Simulation summary

formula & symmetry & method & result \\
\hline
SrCrReO6 & P312 & r²SCAN+U & m_e* (∥ ab) 3.3 m_0; conduction-band effective mass along c 1.6 m_0 \\
RbCuCrF6 & C2 & r²SCAN+U & electron effective mass along b 39 m_0; m_e*[100] 43 m_0 \\
monoclinic F3InNa & C2/m & r²SCAN & effective electron mass at 7° to the ab-plane normal 0.50 m_0; electron effective mass along b 0.58 m_0; effective mass of electrons at an angle of 7° to the crystallographic a axis 0.90 m_0 \\
monoclinic lead cobalt tungstate & C2/m & r²SCAN+U & electron effective mass along b 0.95 m_0; effective mass of electrons at an angle of 5° to the crystallographic a axis 1.6 m_0; effective electron mass at 5° to the ab-plane normal 1.9 m_0 \\